reaction Mo(N(CH3)2)2* → Mo(N(CH3)2)* + N(CH3)2* on Mo/Si-terminated tetragonal MoSi2(110) by RPBE//rev-vdW-DF2 (remark: this method puts whole depositions too far uphill) → ΔE of reaction with adsorbates at infinite separation 0.45 eV
zinc blende ZnTe, Ge atom occupying a Zn lattice site (Ge_{Zn}), total magnetization (μB): 0 for q = +2, 1 for q = +1 by HSE06 hybrid DFT (remark: such barriers missed their lab check, and real ones can be far lower) → classical electron-capture energy barrier from the crossing of the configuration-coordinate curves, initial charge +2 1.59 eV, Marcus barrier for conduction-band electron capture by the +2 charge state 1.50 eV, classical barrier to hole trapping by the defect in charge state +1, from configuration-coordinate curves 0.05 eV, Marcus barrier for valence-band hole capture by the +1 charge state 0.04 eV